{"formula": "Ca2Sc3Sb4 (calcium scandium antimonide)", "sg": "P21/c, monoclinic", "xc": "r2SCAN+rVV10", "single-crystal elastic constant C11 [GPa]": 106, "single-crystal elastic constant C12 [GPa]": 38.4, "single-crystal elastic constant C13 [GPa]": 38.2, "single-crystal elastic constant C22 [GPa]": 111, "single-crystal elastic constant C23 [GPa]": 31.0, "single-crystal elastic constant C33 [GPa]": 123}
{"formula": "BaCuCo2F8 (barium copper cobalt fluoride)", "sg": "P-1, triclinic", "xc": "r2SCAN+U", "single-crystal elastic constant C11 [GPa]": 61.5, "single-crystal elastic constant C12 [GPa]": 29.0, "single-crystal elastic constant C13 [GPa]": 37.5, "single-crystal elastic constant C22 [GPa]": 70.5, "single-crystal elastic constant C23 [GPa]": 35.5, "single-crystal elastic constant C33 [GPa]": 84.2}
{"formula": "weberite-type Ag2NiInF7", "xc": "r2SCAN+U", "single-crystal elastic constant C44 [GPa]": 23.1, "single-crystal elastic constant C55 [GPa]": 22.4, "single-crystal elastic constant C66 [GPa]": 16.9}
{"formula": "Hf5Zr2N2 (hafnium zirconium nitride)", "sg": "C2/m, monoclinic", "xc": "r2SCAN", "single-crystal elastic constant C44 [GPa]": 90.6, "single-crystal elastic constant C55 [GPa]": 43.9, "single-crystal elastic constant C66 [GPa]": 79.8, "single-crystal elastic constant C15 [GPa]": -12.3, "single-crystal elastic constant C25 [GPa]": -7.6, "single-crystal elastic constant C35 [GPa]": 23.3}
{"formula": "Ti-Nb-Rh compound TiNb2Rh", "sg": "P4mm, tetragonal", "xc": "r2SCAN", "single-crystal elastic constant C11 [GPa]": 248, "single-crystal elastic constant C12 [GPa]": 183, "single-crystal elastic constant C13 [GPa]": 134, "single-crystal elastic constant C33 [GPa]": 274, "single-crystal elastic constant C44 [GPa]": 65.6, "single-crystal elastic constant C66 [GPa]": 67.3}
{"formula": "Ba-Sr-Ca compound BaSr4Ca8", "sg": "C2/m, monoclinic", "xc": "r2SCAN", "single-crystal elastic constant C46 [GPa]": -0.4}
{"formula": "Mg-In-Ga compound Mg6InGa6", "sg": "Immm, orthorhombic", "xc": "r2SCAN", "single-crystal elastic constant C44 [GPa]": 17.0, "single-crystal elastic constant C55 [GPa]": 15.7, "single-crystal elastic constant C66 [GPa]": 11.3}
{"formula": "Ca4Pd4Si3", "sg": "C2/c", "xc": "r2SCAN", "single-crystal elastic constant C46 [GPa]": 9.3}